Computed values

Task: estimate the MN12-SX result for CdZn2Se2Te (P3m1, no. 156).
Answer: computed band gap Eg 0.71 eV

Task: estimate the DFT (PBEsol) result for Ga3Al2N2As3 (R3m, no. 160) (constrained to the Ga3Al2N2P3 lattice).
Answer: computed band gap Eg 0.00 eV